Computed values

Sn₂PbSi in P6̄m2, -3% uniaxial strain along [0001], other dimensions held by r2SCAN+SOC (remark: doubtful) => average DOS within approximately ±0.2 eV of the Fermi level 0.135 states/eV per atom
HfV₂B₆ in P6/mmm by optB86b-vdW => average DOS within approximately ±0.2 eV of the Fermi level 0.397 states/eV per atom
CaVO₃ in R3̄c by GGA-PBEsol => average DOS within approximately ±0.2 eV of the Fermi level 0.345 states/eV per atom
Ti₄PdHg in P4/mmm, on the lattice of Zr4PdHg by r2SCAN+rVV10 => average DOS within approximately ±0.2 eV of the Fermi level 0.957 states/eV per atom
Mn6N in P-31m, +0.8% biaxial strain in the (0001) plane by r²SCAN => average DOS within approximately ±0.2 eV of the Fermi level 1.025 states/eV per atom, elastic strain energy 2.075 meV atom⁻¹, mean in-plane stress σ∥ (positive = tensile) 4.082 GPa
AgGeSeS₂ in C2/m, +1.5% biaxial strain in the (001) plane by v2-sregTM => average DOS within approximately ±0.2 eV of the Fermi level 0.618 states/eV per atom
LaCd₂SnGe in I4mm by HSE => average DOS within approximately ±0.2 eV of the Fermi level 0.289 states/eV per atom
ScPt₂Zn in I4/mmm, -2.25% uniaxial strain along [100] by LDA (VWN) => average DOS within approximately ±0.2 eV of the Fermi level 0.300 states/eV per atom, average Fermi velocity 7.215 10⁵ m/s
YRu2GaSi in I4mm by MN15-L => average DOS within approximately ±0.2 eV of the Fermi level 0.378 states/eV per atom
full-Heusler HfNi₂Sn in Fm3̄m by LDA => average DOS within approximately ±0.2 eV of the Fermi level 0.532 states/eV per atom, average Fermi velocity 4.009 10⁵ m/s
ordered In₀.₅Ga₀.₅Bi in P4̄m2, on the lattice of InGaSb2 by HSE => average DOS within approximately ±0.2 eV of the Fermi level 0.018 states/eV per atom
CuAgHgSnSe₂Te₂ in C2, +1.6% biaxial strain in the (010) plane by r2SCAN+D3(BJ)+SOC => average DOS within approximately ±0.2 eV of the Fermi level 0.064 states/eV per atom
L21 HfAu₂In by HSE => average DOS within approximately ±0.2 eV of the Fermi level 0.258 states/eV per atom
MgAuZn in Pm by r²SCAN => average DOS within approximately ±0.2 eV of the Fermi level 0.299 states/eV per atom
Ti₅VNiPd in Pmm2 by rMS-RPBEl => average DOS within approximately ±0.2 eV of the Fermi level 1.111 states/eV per atom
Ba₂NaIn in Fm3̄m by r²SCAN => average DOS within approximately ±0.2 eV of the Fermi level 0.954 states/eV per atom, average Fermi velocity 2.570 10⁵ m/s
PbGe in Cm, at 3 GPa by LDA => average DOS within approximately ±0.2 eV of the Fermi level 0.195 states/eV per atom
CuPbSeTe in Pmn21 by r2SCAN+rVV10 => average DOS within approximately ±0.2 eV of the Fermi level 0.493 states/eV per atom
Hg₂Ag₃ in C2/m by WC => average DOS within approximately ±0.2 eV of the Fermi level 0.262 states/eV per atom
Pt₂As in Immm, on the lattice of Ni2As by HSE => average DOS within approximately ±0.2 eV of the Fermi level 0.276 states/eV per atom, average Fermi velocity 9.628 10⁵ m/s
Ga3NPSb in P3m1, +2.25% shear strain between [0001] and [11-20] by GGA-PBEsol => average DOS within approximately ±0.2 eV of the Fermi level 0.180 states/eV per atom, elastic strain energy 0.898 meV atom⁻¹, stress in shear 0.656 GPa
Zn₃PdAg in C2/c by HSE => average DOS within approximately ±0.2 eV of the Fermi level 0.238 states/eV per atom
LaAg₄Al₂ in I4/mmm by WC => average DOS within approximately ±0.2 eV of the Fermi level 0.418 states/eV per atom
V3B4 in Immm by HSE03 => average DOS within approximately ±0.2 eV of the Fermi level 0.315 states/eV per atom
ZrTiAg₂Cu₂In₂ in P4̄m2 by HSE03+SOC => average DOS within approximately ±0.2 eV of the Fermi level 0.399 states/eV per atom
Y2VIr3 in R-3m by HSE => average DOS within approximately ±0.2 eV of the Fermi level 0.450 states/eV per atom
Ni₂Cu₃ in C2/m by r²SCAN => average DOS within approximately ±0.2 eV of the Fermi level 0.736 states/eV per atom, free-carrier plasma energy averaged over all directions 4.739 eV, ⟨ρλ⟩ (orientational average) 10.19 10⁻¹⁶ Ω m²
MoNi₃Zn₂ in P4/mmm by r²SCAN => average DOS within approximately ±0.2 eV of the Fermi level 0.583 states/eV per atom, free-carrier plasma energy averaged over all directions 5.253 eV, in-plane Drude plasma frequency 5.409 eV, intraband plasma frequency ωp (E ∥ c) 4.926 eV, ⟨ρλ⟩ (orientational average) 10.01 10⁻¹⁶ Ω m², bulk resistivity × MFP, basal plane 9.368 10⁻¹⁶ Ω m²
CoAl₂ in Fm3̄m by WC => average DOS within approximately ±0.2 eV of the Fermi level 0.627 states/eV per atom, average Fermi velocity 5.663 10⁵ m/s
TaNb₂Mo₅ in I4/mmm by LDA => average DOS within approximately ±0.2 eV of the Fermi level 0.514 states/eV per atom
MoCo2 in Immm by r2SCAN+rVV10 => average DOS within approximately ±0.2 eV of the Fermi level 0.821 states/eV per atom, average Fermi velocity 3.457 10⁵ m/s, electron spin polarization in an energy window around EF -40.03 %, highest spin moment of any atom 1.412 μ_B
BaGeSb in P6̄m2 by HSE03 (remark: doubtful) => average DOS within approximately ±0.2 eV of the Fermi level 0.376 states/eV per atom, average Fermi velocity 7.573 10⁵ m/s